DFT results

1. CuCo2F9 [C2]: r2SCAN+U volume 13.5 Å³ per atom
2. Au2S [Pn-3m], holes: r2SCAN+SOC highest power factor over relaxation time (with a coefficient of at least 100 microvolt per K, 300 K) 2.6 ×10¹⁰ W/(m K² s), highest power factor over relaxation time (with a coefficient of at least 100 microvolt per K, 600 K) 11 ×10¹⁰ W/(m K² s)
3. delta-SrSiO3: r2SCAN mean on site force constant (Sr) 120 N/m, mean on site force constant (Si) 741 N/m, mean on site force constant (O) 300 N/m
4. Zr4C2SbSe [P-6m2]: PBEsol+SOC phonon-limited resistivity at 300 K 25.0 μΩ cm